Crystal; Symmetry; Case; Functional; Remark; Surface energy σ [J m⁻²]
Fe2AlB2 MAB phase; -; (111) facet; DFT (r2SCAN); -; 2.32
tetragonal Sm2Ru5Ga9; I4/mmm; (114) facet; DFT (r2SCAN); -; 1.57
arsenopyrite-type RuSbTe; P21/c; (001) surface; DFT (r2SCAN); -; 0.86
half-Heusler ScNiBi; F-43m; (331) surface, no spin; DFT (r2SCAN); may be polar; 1.44
orthorhombic NbPtGe; Pnma; (111) facet; DFT (r2SCAN); perhaps lowered by a distortion; 1.55
HfCuSi2; P4/nmm; (112) surface; DFT (r2SCAN); -; 1.84
orthorhombic Hf3Zr2Ni2; Cmmm; (010) facet, NM calculation; DFT (r2SCAN); -; 1.63
anti-bixbyite magnesium nitride; -; (111) facet; DFT (r2SCAN); -; 1.24
Ti2MnFe3; P63/mmc; (20-21) surface; DFT (r2SCAN); -; 2.53
orthorhombic CaAu2Cd5; Immm; (110) facet; DFT (r2SCAN); -; 0.70
monoclinic CuMnGaS3; Cm; (100) facet; DFT (r2SCAN); may be polar; 0.66
Fe5Ir3; Cmmm; (221) surface; DFT (r2SCAN); -; 2.46
orthorhombic sodium sulphide (Na2S); Pnma; (011) facet; r2SCAN+rVV10; -; 0.49
triclinic Ba3Nb2O2(PO4)4; P-1; (012) facet; r2SCAN+rVV10; -; 0.61
pyrite copper disulfide; -; (100) facet; DFT (r2SCAN); -; 0.28
orthorhombic AgTe5; Cmcm; (110) facet; DFT (r2SCAN); perhaps lowered by a distortion; 0.20
orthorhombic Sc4SiS2; Cmmm; (130) facet; DFT (r2SCAN); -; 1.13
hexagonal MnCuGa; P6_3/mmc; (0001) facet; DFT (r2SCAN); -; 1.49
tetragonal Fe3Co; P4/mmm; (101) facet; DFT (r2SCAN); -; 2.82
orthorhombic P4Se5; Pna2_1; (101) facet; r2SCAN+D4; perhaps lowered by a distortion; 0.12
Cu2MgGeTe4; I-42m; (110) surface; DFT (r2SCAN); may be polar; 0.43
Zr3GaO; Cmcm; (130) surface; DFT (r2SCAN); -; 1.57
CuAl2-type dichromium boride; -; (332) facet, NM calculation; DFT (r2SCAN); -; 3.84
Al2CTe; I-42d; (103) surface; r2SCAN+rVV10; -; 1.29